Simulation summary

LaAg2GeSb [P4/nmm] / HSE06 (remark: doubtful: it includes the strain energy of another functional's geometry) / enthalpy of formation -0.5 eV per atom
IrPtCu2Al2 [Fmm2] / rSCAN (remark: doubtful: it includes the strain energy of another functional's geometry) / enthalpy of formation -0.2 eV per atom
Ga6P4SbAs [C222] / rSCAN (remark: doubtful: it includes the strain energy of another functional's geometry) / enthalpy of formation -0.4 eV per atom
Ti2NbSb [Ama2] / LAK (remark: doubtful: it includes the strain energy of another functional's geometry) / enthalpy of formation -0.3 eV per atom
PtCo3 [Imm2] / MS-B86bl (remark: doubtful: it includes the strain energy of another functional's geometry) / enthalpy of formation -0.1 eV per atom
Ca2GaTaO6 [I4/m] / SevenNet-l3i5 (machine-learned potential) / enthalpy of formation -2.7 eV per atom
TiGeO4 [I-4m2] / PBEsol / enthalpy of formation -2.4 eV per atom
WPt4Ir3 [I4/mmm] / vdW-DF3-opt1 (remark: doubtful: it includes the strain energy of another functional's geometry) / enthalpy of formation -0.1 eV per atom
Pd2SiS6 [C2/m] / PBEsol (remark: doubtful: it includes the strain energy of another functional's geometry) / enthalpy of formation -0.4 eV per atom
ZrTiSnS6 [R3] / r2SCAN+D3(BJ) / enthalpy of formation -1.3 eV per atom
ZnSiO3 [R32] / PBEsol / enthalpy of formation -2.2 eV per atom [observed: ZnSiO3 (phase not stated): formation enthalpy = -306.95 kcal/mol (298 K)]
WTiPt2 [Cmmm] / RPA@r2SCAN / enthalpy of formation -0.6 eV per atom
RbTl2TaSe4 [I-42m] / HSE06 (remark: doubtful: it includes the strain energy of another functional's geometry) / enthalpy of formation -0.9 eV per atom
CeNiAlSn3 [Cmcm] / r2SCAN / enthalpy of formation -0.4 eV per atom
RuAg4Cu5 [P3m1] / PET-OMat-S (machine-learned potential) / enthalpy of formation 0.2 eV per atom
ordered GaSe0.75S0.25 [Cm], Cm-type order, 50% pairs of dissimilar atoms / r2SCAN+D3(BJ)-ATM / enthalpy of formation -0.7 eV per atom
ordered Sn0.5Ge0.2Si0.3 [R3m] / r2SCAN / enthalpy of formation 0.1 eV per atom
Ag2ZnSiS2Te2 [Cm] / SG4 (remark: doubtful: it includes the strain energy of another functional's geometry) / enthalpy of formation -0.2 eV per atom
Hg2ZnTe3 [Immm] / r2SCAN / enthalpy of formation -0.1 eV per atom
YPd5Al4 [P4/mmm] / PET-OMat-S (machine-learned potential) / enthalpy of formation -0.8 eV per atom
CuPd5Cd2 [I4/mmm] / PBEsol / enthalpy of formation -0.2 eV per atom
V2Sn2S5Se3 [Pm] / rev-vdW-DF2 / enthalpy of formation -0.6 eV per atom
Zr3S2Te2Se2 [P1], P1 order with 53% unlike pairs / GAM (remark: doubtful: it includes the strain energy of another functional's geometry) / enthalpy of formation -0.8 eV per atom
MAX-phase Cr2GaN / MACE-MPA-0 (machine-learned potential) / enthalpy of formation -0.3 eV per atom